Crystal, Space group, Method, Remark, Magnetic moment [μB per atom]
Li4ZrNbTe2O12, No. 1, r²SCAN, -, 0.00
BiSc(BO3)2, No. 148, r²SCAN, -, 0.00
Sr9Cu2Cd4O14, C2/m, HSE06, -, 0.00
Fe2CoB2, No. 127, r²SCAN, -, 1.25
sulvanite-type Cu3TaTe4, -, r²SCAN, -, 0.00
Y2MnS4, No. 36, HSE06, -, 0.00
Fe7Al12, No. 2, PBEsol, -, 0.00
CaPt2B, P6222, r²SCAN, -, 0.00
MnIn2I8, No. 15, r2SCAN+U+rVV10, -, 0.00
Na6PbO5, No. 107, r²SCAN, -, 0.00
Tm2Mn12InSn11, No. 187, r²SCAN, 4f moments left out; the magnetic order is undecided, 1.59